First-principles data

Calculations on InAlP₂ (R3m) (+2% (112̄0) biaxial strain) with GFN1-xTB (tight binding) yield an energy relative to the unstrained cell of 7.220 meV/atom and a mean in-plane stress, positive in tension of 2.418 GPa.
Calculations on AuAlTe2 (I-42d) with B3LYP yield a calculated band gap of 1.2 eV.
With HISS, we obtain for BaTiN₂ (P4/nmm) a calculated smallest direct gap of 2.677 eV and a hole mass (harmonic mean over directions) of 0.835 m_e.
Calculations on Sn₅GeSi₃C₃ (Cm) (+2% (010) biaxial strain) with HSE06 hybrid DFT yield a density of states within about 0.4 eV of the Fermi level of 0.063 states/eV per atom, an energy relative to the unstrained cell of 10.11 meV/atom and a mean in-plane stress, positive in tension of 3.865 GPa.
With r2SCAN meta-GGA, we obtain for HgMg₃Se₃Te (P3m1) (+2.4% (112̄0) biaxial strain) a volume of 29 Å³ per atom.
With MACE-MPA-0 (machine-learned potential), we obtain for Ag2HgGeS2Se2 (C2) a volume of 26 Å³ per atom.
With GGA-PBEsol, we obtain for CdGa₂GeAs₄ (I4̄2m) (at the lattice parameters of CdGa₂SnAs₄) (remark: without LO-TO splitting) a highest zone-center phonon of 241 cm⁻¹.
With GGA-PBEsol, we obtain for V₂CuC (R3m) a formation energy of -0.3 eV per atom.